Simulation summary

formula	space group	theory	Rh 4d PDOS per atom integrated over occupied states	normalized first moment of the occupied Rh 4d projected density of states about EF [eV]	Au 5d PDOS per atom integrated over occupied states	normalized first moment of the occupied Au 5d projected density of states about EF [eV]	Bi 6s PDOS per atom integrated over occupied states	normalized first moment of the occupied Bi 6s projected density of states about EF [eV]
monoclinic Bi₄Au₂Rh	No. 12	r²SCAN+rVV10	8.5	-2.44	9.7	-4.62	1.9	-11.02